Calculations on diuranium pentoxide in C2/c, no. 15 with DFT (r2SCAN) yield a capacity on filling it with Li of 24 mAh/g.
With derived from the filling of voids (a learned potential's choice of filling), we obtain for NiAsO3 in P-31m, no. 162 (element: Li) a capacity on filling it with Li of 142 mAh/g.
Calculations on Mn2FeTaO6 in R3, no. 146 with r²SCAN+U yield a capacity on filling it with Li of 60 mAh/g.
With r²SCAN+U, we obtain for wolframite-type nickel tungstate a capacity on filling it with Li of 85 mAh/g.
Calculations on Ni2V4O9 in Cc, no. 9 with r²SCAN+U yield a capacity on filling it with Li of 57 mAh/g.